## non-crystalline InGaZnO4 formed by cooling at 270 kelvin per picosecond, O atom (bonded to 1 Ga and 3 Zn at 1.89 to 2.04 Å), melt-quench model no. 4, without defects
r2SCAN meta-GGA results
remark: such values missed their lab check; a learned potential made the glass
quadrupole coupling C_Q of ¹⁷O: -2.07 MHz
field-gradient asymmetry η: 0.68

## amorphous InGaZnO_x (In/Ga/Zn molar ratio 3/1/2), O atom (bonded to 4 In; 2.64 Å from the defect) at interstitial H (charge -1; as H on metal; nearest metals In at 1.8 Å, In at 2.0 Å, In at 2.8 Å, In at 3.0 Å and In at 3.4 Å)
LAK on r2SCAN geometries results
remark: such values missed their lab check; a learned potential made the glass; usually not the lowest form at this charge; includes a lasting rearrangement of the glass
quadrupole coupling C_Q of ¹⁷O: -1.00 MHz